With optPBE-vdW, we obtain for Ag4TiGeS6 (P1) a V/N of 23.2 Å³ per atom.